Calculated properties

Formula & Space group & Case & Method & Remark & Result \\
\hline
CdMg₃Te₄ & P-43m & As substitutional on Cd, an ordered alloy & G0W0@r2SCAN + r2SCAN+rVV10 relaxation energies & spin-orbit coupling matters here, and is left out; the host's gap may be too narrow; not converged with the cell's size; not checked against measurements & (+1/0) CTL above the VBM 2.00 eV; acceptor ionization energy (0/-1) 2.40 eV \\
amorphous InGaZnO4 (cooled at 3 K/ps) & - & Zn atom (bonded to 5 O at 1.97 to 2.21 Å), defect-free, quenched sample 6 & r2SCAN with semicore states & such values missed their lab check; a learned potential made the glass & ⁶⁷Zn NQCC (C_Q) 12.4 MHz \\
monoclinic HfO2 & P21/c & Lu on Hf's site next to Zr on Hf's site, charge +1, spin 1, about C1 symmetry, nucleus: Lu with 7 O at 2.13 to 2.43 Å, part of the defect, 2.25 Å from the atom with the most spin & PBEsol on HSE06 geometries & the isotropic part lacks core polarization & isotropic hyperfine constant a_iso of lutetium-175 -15.5 MHz; anisotropic ¹⁷⁵Lu hyperfine constant b (A∥ = a + 2b) 3.83 MHz \\
substrate-free ZrO₂ film 6 cation layers thick, cut parallel to the (101) plane of the tetragonal P42/nmc crystal & - & indexed on a 3.6 × 3.6 × 5.2 Å cell, with 2 H2O taken up on each face, doped with 1 La for Zr and 1 interstitial H per 45 Å² cell, dopants in the outermost cation layer & r2SCAN+rVV10 & not checked against measurements; includes a lasting rearrangement of the host; sensitive to the arrangement of H & vacuum-level offset of the doped film minus that of the undoped film (dopant-side face relative to the opposite face) -0.52 eV \\
beta-Si3N4 & P63/m & Hf on Si's site next to P on Si's site, charge +1, atom: N with 1 P at 1.60 Å, 1 Si at 1.73 Å and 1 Hf at 2.04 Å, 1.6 Å from the defect & DFT-r2SCAN & - & ground-state Bader charge of N -2.10 e; change in N Bader charge relative to the perfect crystal 0.21 e \\
GaAlAs₂ in the P-4m2 structure with 6.25% Te occupancy of the As sublattice (1.4×10²¹ cm⁻³) & - & ordered alloy, periodic array of neutral dopants, at the undoped r2SCAN lattice, no spin-orbit coupling & TASK on r2SCAN geometries & the same calculation in HSE06 missed its lab check; the sampled k-points may miss some valleys & Fermi level position with respect to the valence band edge (EF − Ev) 2.577 eV; m*e,opt 0.382 mₑ; Drude plasma frequency 2.22 eV \\
a Si dangling bond (backed by three C) with P in place of the Si near the interface of nitrided SiO2 on the polar faces of 4H-SiC & - & 0.7 Å into the 4H-SiC from interface 1, the Si face, (0001), of 4H-SiC against nitrided SiO2 & TASK & one site in one model; one charge is only metastable; the same calculation in HSE06 missed its lab check & Et − Ev (+2/+1), 4H-SiC -0.40 eV \\
bare (110)-oriented Mo & - & band of the rock of CH3 bonded to Al (the lower in wavenumber of 2 such; one mode per cell) at the reacting site after the step AlHMe2 → AlMe2* + H*, 1.1 nm² cell & rev-vdW-DF2 & not checked against measurements; the product may have lower forms & absolute IR intensity A per cell (E-field perpendicular to the surface) 0.2 km/mol \\
elementary step CH₂NH₂* + * → CH₂NH* + H* on Pt(111) & - & - & RPBE//rev-vdW-DF2 & - & forward activation barrier from the adsorbed reactant 1.32 eV \\
ZrSi₂ & Cmcm & B at an interstitial site, most stable site, B takes a site of Si and pushes that atom out, B next to 3 Si, host Si displaced off the lattice sites & DFT-r2SCAN & - & Bader charge on B -1.68 e; V_Bader(B) 14.1 Å^3 \\
hydroxylated α-cristobalite SiO₂(101) (single silanols, 4.9 OH/nm²) & - & reaction In-O-H* + ZnEt2 → In-O-ZnEt* + C2H6 (next cycle's ligand exchange; following O-H* + InMe3 → O-InMe2* + CH4 and then O-InMe2* + H2O → O-InMe(OH)* + CH4 and then O-InMe(OH)* + H2O → O-In(OH)2* + CH4; the grafted In is bonded to one O and one OH of the surface), 1.63 nm² cell & transition-state theory on RPBE//r2SCAN+rVV10 & r2SCAN+rVV10 missed its lab check on barriers; the starting surface has a lower form & log10(r/s⁻¹) per free site from the gas at 1 Torr and 100 °C -17.2; log10(r/s⁻¹) per free site from the gas at 1 Torr and 200 °C -13.6; log10(r/s⁻¹) per free site from the gas at 1 Torr and 300 °C -11.3; log10(r/s⁻¹) per free site from the gas at 1 Torr and 400 °C -9.6 \\
ZrB₂ & P6/mmm & solute Mn atoms, rich limits set by the pure elements or spontaneous vacancies, ignoring other compounds & optB86b-vdW on r2SCAN geometries & not checked against measurements; may not be converged with the cell's size; this route is in doubt & equilibrium interstitial diffusion activation energy Q in the Zr-rich limit, measured from its lowest-energy site 5.79 eV; equilibrium interstitial diffusion activation energy Q in the B-rich limit, measured from its lowest-energy site 8.64 eV \\
a-InZnO (In:Zn = 1:1) & - & O atom (of those within 4 Å) whose 1s level changes most at an O vacancy (charge 0) & r2SCAN with a full core hole & such values missed their lab check; a learned potential made the glass; some sites may ionize in a larger cell; some sites aren't minima in HSE06; some sites include a lasting rearrangement of the glass & 1σ width of the distribution of O K-edge absorption centroid shifts over 25 sites 0.15 eV; site-averaged oxygen K-edge X-ray absorption centroid shift (10 sites bonded to 2 indium and 2 zinc atoms, each referenced to the same atom without the defect) -0.10 eV; site-averaged oxygen K-edge X-ray absorption centroid shift (3 sites bonded to 3 indium and 1 zinc atoms, each referenced to the same atom without the defect) 0.05 eV; site-averaged oxygen K-edge X-ray absorption centroid shift (7 sites bonded to 1 indium and 3 zinc atoms, each referenced to the same atom without the defect) -0.08 eV \\
a free-standing (211) film of 5 cation layers cut from antipolar orthorhombic (Pbca) Hf0.5Zr0.5O2 & - & indexed on a 10.0 × 5.2 × 5.1 Å cell, Hf and Zr in alternate planes, with 4 × (O replaced by 2 F) on each face per 90 Å² cell & r2SCAN+rVV10 & not checked against measurements & (d_1,2 − d_bulk)/d_bulk for cation planes numbered from the face with higher E_vac 0.0 %; (d_2,3 − d_bulk)/d_bulk for cation planes numbered from the face with higher E_vac -0.1 %; (d_3,4 − d_bulk)/d_bulk for cation planes numbered from the face with higher E_vac -0.1 %; (d_4,5 − d_bulk)/d_bulk for cation planes numbered from the face with higher E_vac 0.0 % \\
bixbyite In2O3 & Ia-3 & Cr on In's site, charge +2, spin 1/2, on the In site with 6 O at a mean 2.19 Å, about C2 symmetry, nucleus: In with 6 O at 2.09 to 2.37 Å, 3.86 Å from the atom with the most spin, mean of 2 alike & r2SCAN on HSE06 geometries & - & ¹¹⁵In nuclear quadrupole coupling constant -182 MHz; Voronoi atomic spin population ρ 0.001 electrons \\
otherwise H-saturated Si(110) surface & - & band of the bend of SiH bonded to three Si (4 modes per cell) beside the reacting site before the step Ge2H6(g) → GeH3* + GeH3* (at two bonded surface atoms (bare Si and bare Ge)), 1.3 nm² cell & r2SCAN+rVV10 & not checked against measurements & absolute IR intensity A per cell (E-field perpendicular to the surface) 2.3 km/mol \\
TiSi₂ & Cmcm & solute Cd atoms, rich limits set by the pure elements or spontaneous vacancies, ignoring other compounds & DFT-r2SCAN & not checked against measurements & equilibrium interstitial diffusion activation energy Q in the Ti-rich limit, measured from its lowest-energy site 6.53 eV; equilibrium interstitial diffusion activation energy Q in the Si-rich limit, measured from its lowest-energy site 5.83 eV \\
Cu(100) (clean surface) & - & ordered monolayer of the sulfonic acid C6H6O3S (R-SO3H → RSO3* + ½ H2, R = phenyl), 4.51 molecules per nm², 2 per cell & rev-vdW-DF2 & not checked against measurements & SAM formation energy per molecule vs the unfunctionalized surface and gas-phase precursor (negative if exothermic) -1.63 eV; reaction energy per unit area relative to the uncoated surface and gas-phase molecules (negative = favorable) -7.3 eV/nm²; bare-substrate work function 4.81 eV \\
amorphous In-Ga oxide (In:Ga = 3:1) & - & O atom (bonded to 2 In and 1 Ga; 1.56 Å from the defect) at interstitial H (charge -1; as a hydroxyl; nearest metals Ga at 2.7 Å, Ga at 2.7 Å, In at 2.8 Å, In at 2.8 Å and Ga at 3.2 Å) & LAK on r2SCAN geometries & such values missed their lab check; a learned potential made the glass; metals trap two of the electrons, and in HSE06 such forms are almost never as stable as charge +1; includes a lasting rearrangement of the glass & oxygen-17 quadrupolar coupling C_Q 4.46 MHz \\
3C-SiC & - & B substitutional on Si neighboring a B substitutional on Si, 3C polytype, charge -1, Cs symmetry, local vibrational mode: the 2nd highest of 4, mostly of atoms other than the defect's B and B, in a phonon gap & DFT-r2SCAN & its lab check passed, but had no case like this & harmonic frequency 711 cm⁻¹; vibrational frequency in the harmonic approximation with boron-10 substituted for both of the defect's boron-11 atoms 713 cm⁻¹; wavenumber ν̃ in the harmonic approximation (C-13 rather than C-12 at a site 1.67 Å away from the defect's B) 694 cm⁻¹ \\
amorphous In-Ga-Zn-O (In:Ga:Zn = 10:1:1) & - & O atom (bonded to 3 In; 3.09 Å from the defect) at an O vacancy with one H 2.6 Å away (charge -1; as H on metal; the missing O was bonded to 3 In; the metals nearest to the vacant site are In at 1.9 Å, In at 2.2 Å, In at 2.3 Å, In at 2.9 Å and Zn at 3.2 Å) & LAK on r2SCAN geometries & such values missed their lab check; a learned potential made the glass; it may ionize in a larger cell; metals trap two of the electrons, and in HSE06 such forms are almost never as stable as charge +1 & oxygen-17 quadrupolar coupling C_Q 2.09 MHz \\
monoclinic ZrO₂ & - & Ge substitutional on Zr neighboring a Sr substitutional on Zr, charge -1, spin 1/2, about C1 symmetry, nucleus: O with 3 Zr at 2.05 to 2.18 Å, 2.72 Å from the atom with the most spin & DFT-HSE06 & this charge is never the stable one; the sign means little, as η is near 1 & ¹⁷O CQ -0.68 MHz; η 0.98 \\
argutite (GeO₂) & - & vanadium substitutional on Ge, charge -1, spin 1, about D2h symmetry, nucleus: Ge with 6 O at 1.84 to 1.92 Å, 3.44 Å from the atom with the most spin, mean of 4 alike & DFT-HSE06 & - & germanium-73 quadrupole coupling constant (QCC) 24.5 MHz; η 0.70; Voronoi atomic spin population ρ 0.003 electrons; s-orbital spin population in the atom's PAW sphere 0.002 electrons; PAW-sphere p spin population of the atom 0.002 electrons \\
zircon-type ZrSiO₄ & - & Ca substitutional on Si & r2SCAN with HSE06 band edges & a charge may not be stable; the host's gap may be too narrow; the carriers probably lie mostly on the host's atoms & (+3/+2) CTL above the VBM 0.86 eV; (+3/+2) CTL below the CBM 5.59 eV; (+2/+1) CTL above the VBM 1.02 eV; (+2/+1) CTL below the CBM 5.43 eV \\